Computed values

## ZnIn2SnSb4 (space group No. 38)
SOGGA results
energy relative to the I-42m order: 9.126 meV/atom

## Cu2CaGeTe4 (space group No. 5)
PBE0-1/3 results
remark: doubtful: it includes the strain energy of another functional's geometry
energy relative to the I-42m order: 62.32 meV/atom

## Cu2CdHfSe4 (space group No. 1)
DFT-PBEsol results
energy relative to the I-42m order: 60.16 meV/atom

## Cu2CdTiSe4 (space group No. 38)
DFT (LDA) results
remark: doubtful: it includes the strain energy of another functional's geometry
energy relative to the I-42m order: 62.43 meV/atom

## Hg2SeTe (space group P-4m2)
SevenNet-l3i5+D3(BJ) (machine-learned potential) results
energy relative to the I-42m order: 5.491 meV/atom

## Sr4Ru2CoNiSi4 (space group No. 39)
hybrid DFT (HSE06) results
remark: doubtful: it includes the strain energy of another functional's geometry
energy relative to the I-42m order: 14.51 meV/atom

## Li3AgI4 (space group No. 38)
MACE-MPA-0 (machine-learned potential) results
energy relative to the I-42m order: 0.296 meV/atom

## HfZr2Pt4Bi4 (space group No. 39)
DFT (r2SCAN) results
energy relative to the I-42m order: 4.405 meV/atom

## K2HgSiTe4 (space group No. 132), P-42m order with 0% unlike pairs
SOGGA results
energy relative to the I-42m order: 48.05 meV/atom

## AgCu2GaTe4 (space group No. 25)
MS-PBEl results
remark: doubtful: it includes the strain energy of another functional's geometry
energy relative to the I-42m order: 8.187 meV/atom

## copper cadmium tin selenide (space group No. 38)
PET-OMat-S (machine-learned potential) results
energy relative to the I-42m order: 39.87 meV/atom

## Cu2GaAlS4 (space group No. 1)
r2SCAN0 results
remark: doubtful: it includes the strain energy of another functional's geometry
energy relative to the I-42m order: 47.54 meV/atom

## MgGa2Te4 (space group No. 40)
revTPSS results
energy relative to the I-42m order: 12.26 meV/atom

## BeCu2SiS4 (space group No. 82)
DFT (r2SCAN) results
energy relative to the I-42m order: -34.62 meV/atom

## ordered Cd0.25Hg0.75S (space group No. 7)
PET-OMAD-S (machine-learned potential) results
energy relative to the I-42m order: -0.405 meV/atom

## In2AlSe4 (space group P-42c)
hybrid DFT (HSE06) results
remark: doubtful: it includes the strain energy of another functional's geometry
energy relative to the I-42m order: 30.63 meV/atom